Formula  System  Functional  Remark  Harmonic vibrational frequency [cm^-1]
α-cristobalite SiO2(101) with 4.9 single silanols per nm²  band of the O-H stretch of weakly hydrogen-bonded OH bonded to Si (the lower in wavenumber of 2 such; one mode per cell) at the reacting site before the step O-SiMe3* + HfCl4 → O-HfCl3* + SiMe3Cl (earlier: SiMe3(NMe2) binds at O-H and loses NMe2 as HNMe2), 1.6 nm² cell  rev-vdW-DF2  such values missed their lab check in r2SCAN+rVV10  3542